Crystal & Space group & Theory & Result \\
\hline
FrCuCmS$_{3}$ & #63 & r2SCAN+rVV10 & V/N 27 Å^3/atom \\
FeInTeO$_{6}$ & #102 & r2SCAN+U & principal EFG component V$_{zz}$ at the Fe site 1.69 ×10²¹ V/m²; EFG asymmetry parameter η at the Fe site 0.25; principal EFG component V$_{zz}$ at the In site 5.55 ×10²¹ V/m²; EFG asymmetry parameter η at the In site 0.01; magnitude of the In quadrupole coupling constant 104 MHz; frequency of the uppermost In NQR line 17.3 MHz \\
C$_{10}$H$_{10}$BrO$_{5}$P & #2 & r2SCAN+rVV10 & average atomic basin volume of carbon from Bader analysis 10.2 Å3; average atomic basin volume of hydrogen from Bader analysis 4.4 Å3; average atomic basin volume of phosphorus from Bader analysis 3.6 Å3; average atomic basin volume of oxygen from Bader analysis 16.7 Å3; average atomic basin volume of bromine from Bader analysis 34.9 Å3 \\
C15H12ClF2N3O3 & P-1 & r2SCAN+SOC & E$_{g}$ (r2SCAN+SOC) 1.75 eV \\